Computed values

* Si/Si₀.₆₂₅Ge₀.₃₇₅ interface, pseudomorphic on Si₀.₆₂₅Ge₀.₃₇₅(001): HSE06 with spin–orbit coupling electron barrier from the first layer into the second 0.317 eV, hole barrier from the first layer into the second -0.202 eV, calculated first layer's gap 0.875 eV, calculated second layer's gap 0.990 eV
* body-centered tetragonal In(110) on top of rhombohedral LaCuO₃(101̄4), lattice match 4: r2SCAN+rVV10 work of separation 2.05 J/m², shortest distance across 2.08 Å, contact potential -1.93 eV
* R-3c InF3(10-14) on R-3m MgCN2(11-20): r2SCAN+rVV10 work of separation 1.56 J/m², shortest distance across 1.90 Å, interface dipole 2.00 eV
* hexagonal NbSi₂(0001) on top of cubic Rb₂PtCl₆(111): r2SCAN+rVV10 (remark: this method failed a lab check: work of separation) work of separation 0.942 J/m²